| crystal | symmetry | case | method | remark | result | experiment |
|---|---|---|---|---|---|---|
| FrPtF₆ | R-3m | (0001) biaxial strain, ε = +2% | DFT-PBEsol | doubtful: two programs disagree under PBEsol | V/N 19.8 Å³/atom | - |
| MnP-type NiSi | Pnma | - | HSEsol | - | computed E_gap 0.00 eV | band gap = 0 eV (metallic, no gap) |
| ScBi₃Se₂Te₄ | Pm | - | r2SCAN+D3(BJ) | - | Γ-point frequency of the computational cell's topmost phonon branch 221.8 cm^-1 | - |
| Pd₂Zn₃ | P-3m1 | - | DFT-HSE06 | - | computed E_gap 0.00 eV | - |
| Hf₄SiC₂As | P-6m2 | - | PET-OMat-S (machine-learned potential) | - | V/N 15.8 Å³/atom | - |
| AgNCO | P2₁/m | - | MS0 | doubtful: it includes the strain energy of another functional's geometry | E_f -0.18 eV atom⁻¹ | formation enthalpy = -22.8 kcal/mol (cyanate, 298 K) |
| L12 ZrRh₃ | Pm-3m | - | HSE03 | - | lowest Γ-point phonon frequency excluding acoustic modes (imaginary reported as negative) 161.0 cm^-1 | - |
| YPd2As2 | P-3m1 | on the lattice of YCu2As2 | DFT-PBEsol | - | phonon resistivity ρ_ph perpendicular to c at T = 300 K 22.10 μΩ-cm; phonon-limited electrical resistivity ρ_c at 300 K 21.50 μΩ-cm; electron-phonon coupling parameter 0.450; electronic mean free path ℓ at 300 K 6.746 nm | - |